Calculated properties

Formula; Space group; System; Functional; Remark; Result
Ge2 La2 N1 Sc2; I4/mmm; neutral Ge antisite on the Sc site (Ge_{Sc}), 35-atom cell, from the pure elements; PET-OMat-S (machine-learned potential); -; defect formation energy 2.8 eV
Sc2BiSbTe6; Cm; neutral Te vacancy (site 4 of 6), 30-atom cell; r²SCAN+D3(BJ)-ATM; -; "calculated max. energy gap near EF 0.825 eV; calculated HOMO-LUMO gap 0.825 eV"
ordered Cd₀.₆Zn₀.₄S₀.₂Se₀.₈; R3m; -; r²SCAN+D4; -; electron effective mass 0.12 m_0
Bi1 Mn1 Pd6; P4/mmm; -; PET-OMat-S (machine-learned potential); -; atomic volume 16 Å^3/atom
tetragonal SiS2; I-42d; Fe substituting for Si, 6.25% Fe; r2SCAN meta-GGA; -; "total spin moment ms of the cell 4 μB; largest local spin magnetic moment μ_spin 3.182 μB"
Ba1 Cs1 H6 Ir1; F4̄3m; neutral Ba self-interstitial (Baᵢ), 72-atom cell, from the pure elements; r2SCAN meta-GGA; doubtful: it includes the strain energy of another functional's geometry; defect formation energy 2.4 eV
Hf2 O8 Ti1 V1; Imm2; -; DFT (PBEsol); -; "near-Fermi-level density of states (DOS, window half-width ≈ 0.4 eV) 0.297 states/eV per atom; spin polarization ratio near the Fermi energy 96.38 %; largest local spin magnetic moment μ_spin 0.911 μB"
Co1 Ni3; P6̄m2; -; HSEsol; -; calculated Eg 0.0 eV
Ag5 Mg1 Y2; I4/mmm; Zr incorporated on the Y sublattice (Zr_{Y}), 1 in 8; r2SCAN meta-GGA; -; substitution energy 1.0 eV
Ge7SSe5Te; Cm; neutral H interstitial, 42-atom cell, from the pure elements; DFT-LDA; doubtful: it includes the strain energy of another functional's geometry; defect formation energy 0.9 eV
Ag1 H1 S1; Aem2; P incorporated on the S sublattice (P_{S}), 1 in 8; HSE06+D3(BJ); -; "calculated max. energy gap near EF 2.671 eV; calculated HOMO-LUMO gap 0.000 eV"
Ag2Te2S; C2/m; (010) surface, 4.2 Å film; r2SCAN meta-GGA; -; surface energy σ 0.3 J/m2
Mo1 Pd1 Ta2; P4/mmm; (110) slab, 4.6 Å film; HSE06 hybrid DFT; -; near-Fermi-level density of states (DOS, window half-width ≈ 0.2 eV) 0.782 states/eV per atom
Ag1 Mg6 Pt5; P2/m; (001) slab, 20.5 Å film; HISS; -; calculated Eg 0.0 eV
Rh2 Ta1; Pnma; (001) slab, 16.5 Å film; HISS; doubtful: it includes the strain energy of another functional's geometry; surface energy σ 2.6 J/m2
RhAg3Zn4; P4/mmm; -; DFT (PBEsol); without LO-TO splitting; top zone-centre optical mode 208 1/cm
Ag2 Se3 Sn1; Fdd2; neutral vacant Ag site (Va_{Ag}) (site 3 of 3), 24-atom cell; BLYP+D3(BJ); -; calculated HOMO-LUMO gap 0.000 eV
Al10 Nb3 Ti3; Cmmm; -; HISS; -; near-Fermi-level density of states (DOS, window half-width ≈ 0.4 eV) 0.332 states/eV per atom
Ga2 Nb1 V2; -; (001) thin film, about 10 Å thick ({110} on the underlying tetragonal axes); r2SCAN meta-GGA; doubtful; vacuum work function 3.5 eV
Al3 Ru2; I4/mmm; Pb incorporated on the Ru sublattice (Pb_{Ru}), 1 in 18; DFT-LDA; -; near-Fermi-level density of states (DOS, window half-width ≈ 0.4 eV) 0.258 states/eV per atom
Ca1 F1 H2 Rb1; #123; potassium substituting for rubidium, 1 in 6; HSE06 hybrid DFT; doubtful: it includes the strain energy of another functional's geometry; substitution energy 0.1 eV
Ga1 I5 Na4; C2/m; (100) slab, 13.1 Å film; DFT (PBEsol); -; E_vac − E_VBM 4.8 eV
CrAlSe3; P21/m; sheet, 1 layer; PBEsol+U+SOC; -; net magnetic moment μ 0.6 Bohr magnetons per atom
Cu1 Mg3 Y2; R3̄m; Co incorporated on the Cu sublattice (Co_{Cu}), 1 in 4; HSE06 hybrid DFT; -; near-Fermi-level density of states (DOS, window half-width ≈ 0.4 eV) 0.668 states/eV per atom